crystal, space group, case, theory, remark, result
NbWIr₂O₈, Cmmm, "neutral Ir-site vacancy, 24 atoms/cell", r2SCAN, doubtful, DOS within ~0.4 eV of E_F 0.353 states/eV per atom
HfTe₂, P3̄m1, "isolated sheet, 2-layer", PBEsol, -, electron work function 4.79 eV